Computed values

compound & case & theory & remark & result \\
\hline
4H-SiC & vanadium replacing silicon adjacent to the fluorine interstitial, 4H polytype, charge -2, spin 1, on the hexagonal site of Si, about Cs symmetry, nucleus: Si with 1 F at 1.86 Å and 4 C at 1.88 to 1.95 Å, 3.08 Å from the atom with the most spin, mean of 2 alike & HSE06 & - & Voronoi spin population of the atom 0.010 electrons; s-projected spin magnetization within the atom's PAW sphere 0.004 electrons; l = 1 component of the spin population in the atom's PAW sphere 0.005 electrons \\
tetragonal P42/nmc HfO2 with Y substituting 6.25% of the cation sites and charge-compensating vacancies on 1.56% of the O sites & clamped to the polar phase's (111) plane at +2% biaxial strain, in its own lowest orientation, one quasi-random Hf30Y2O63 cell & LDA & the same calculation in r2SCAN+rVV10 missed its lab check; the tetragonal cell is distorted, and is tetragonal only on average & relative energy with respect to the ferroelectric Pca2_1 film 4.5 meV per formula unit \\
NiSi(010) slab with one Ga atom substituted at the Si site 3.3 Å below its Ni/Si-terminated surface & axes b < a < c & RPBE on rescaled rev-vdW-DF2 geometries & the same calculation in rev-vdW-DF2 missed its lab check on pure metals & ΔE_sub (Ga from GaH3(g) − 3/2 H2(g), Si to Si(s)) -0.89 eV; segregation energy E_seg with respect to the same type of site at a depth of 5.0 Å (negative if this site is favoured) -0.05 eV \\
α-cristobalite SiO2(101) surface with 4.9 single silanol groups per nm² & band of the bend of OH bonded to Si (mixed with the Si-O stretch of OH bonded to Si; motion of the slab's own bonds; 2 modes per cell) at the reacting site after the step O-Mo(NMe2)3* → O-MoH(NMe2)2* + MeN=CH2 (earlier: Mo(NMe2)4 binds at O-H and loses NMe2 as HNMe2), 1.6 nm² cell & r2SCAN+rVV10 & not checked against measurements; the product may have lower forms & absolute IR intensity A per cell (E-field perpendicular to the surface) 14 km/mol \\